{"compound": "the reaction CCHCH2CO* → CCHCHCO* + H* on Ru(0001)", "method": "harmonic transition-state theory on r2SCAN+rVV10//rev-vdW-DF2", "remark": "the same calculation in rev-vdW-DF2 missed its lab check on barriers", "log10 k_fwd (s⁻¹) at 200 °C": 11.6, "log10 k_fwd (s⁻¹) at 300 °C": 11.8, "log10 k_fwd (s⁻¹) at 400 °C": 11.9, "log10 of the backward rate constant in site⁻¹ s⁻¹ at 300 °C and unit coverages": 6.2}
{"compound": "HCO(ads) → CO(ads) + H(ads) on the W(110) surface", "method": "harmonic transition-state theory on rev-vdW-DF2", "remark": "this method missed its lab check on barriers", "log10 k_fwd (s⁻¹) at 200 °C": 5.1, "log10 k_fwd (s⁻¹) at 300 °C": 6.6, "log10 k_fwd (s⁻¹) at 400 °C": 7.7, "log10 of the backward rate constant in site⁻¹ s⁻¹ at 300 °C and unit coverages": 5.0}
{"compound": "a-Ta2O5 (4.7 OH/nm²)", "system": "reaction C5H13O2Si* + H* → C3H8 + C2H6O2Si* at a full inhibitor layer of trimethoxy(propyl)silane (bound by Si(nPr)(OMe)3 + H* → SiC5H13O2* + CH4O; 1.6 per nm²), 1.27 nm² surface unit cell", "method": "ωB97M-V//r2SCAN+rVV10", "remark": "r2SCAN+rVV10 missed its lab check on layers' densities and losses; one patch of a glass that a learned potential made; the slab has a lower form", "barrier height [eV]": 2.07, "E_rxn, separated final state [eV]": 0.52}
{"compound": "amorphous In-Zn-O with In:Zn = 1:2", "system": "O atom (bonded to 1 In and 3 Zn at 1.96 to 2.30 Å), quenched, defect-free, sample ID 2", "method": "r2SCAN with semicore states", "remark": "such values missed their lab check; a learned potential made the glass", "nuclear quadrupole coupling constant C_Q of ¹⁷O [MHz]": 4.76}
{"compound": "Si0.5Ge0.5(100)-(2×1), with one H on each dimer atom, after replacing 6.5 H per nm² by F", "system": "removal of one surface atom as GeF4(g), 1.23 nm² cell", "method": "RPBE//r2SCAN+rVV10", "remark": "not checked against measurements; a rebuilt layer, which a real surface needn't reach; an upper bound; one random arrangement of the alloy", "lowest removal energy found among the sites, with any ligands supplied by the surface [eV]": 4.89}
{"compound": "4H-SiC(0001), with one H on each top Si atom", "system": "band of the antisymmetric deformation of CH3 bonded to Si (6 modes per cell) at the reacting site after the step Si-H* + SiMe3(NMe2) → Si-SiMe3* + HNMe2, 1.0 nm² cell", "method": "rev-vdW-DF2", "remark": "the product may have lower forms", "mean harmonic wavenumber weighted by IR intensity [1/cm]": 1406}
{"compound": "hydroxylated rutile SnO2(110), with 4.7 terminal OH and 4.7 bridging OH per nm²", "system": "reaction O-H* + SiMe3(NMe2) → O-SiMe3* + HNMe2 (SiMe3(NMe2) = (dimethylamino)trimethylsilane), surface cell area 1.29 nm², p = 10 Pa", "method": "transition-state theory on HSE06-D3(BJ)//r2SCAN+rVV10", "remark": "not checked against measurements; a lower, reacted state exists; sensitive to the slab's thickness", "EA (Arrhenius) for volatile product desorption at 250 °C [eV]": 0.43, "log10 k_des (k_des in s⁻¹) for the gaseous product at 250 °C": 11.8}
{"compound": "monoclinic HfO2", "space_group": "P21/c", "system": "complex formed by a hydrogen interstitial and a hydrogen interstitial, total spin moment of 1 μB in the +1 charge state and 0 μB in the 0 charge state, with a metastable structure in the 0 charge state", "method": "HSE06 + one-dimensional multiphonon theory", "remark": "one charge is never the lowest (negative U); a lower electronic state was found; near or past the s-wave limit, so it only shows fast capture; such values missed their lab check badly, and real capture can be far faster", "electron trapping cross-section at 300 K, direct multiphonon mechanism, trap charge +1 before capture [cm²]": 4.4e-13, "electron trapping cross-section at 150 K, direct multiphonon mechanism, trap charge +1 before capture [cm²]": 8.6e-13, "electron trapping cross-section at 450 K, direct multiphonon mechanism, trap charge +1 before capture [cm²]": 3.1e-13, "Cn (300 K, direct multiphonon capture, defect charge q = +1 before capture) [cm³/s]": 4.1e-06, "Eσ for electron capture near 300 K, initial charge state q = +1 [eV]": -0.02}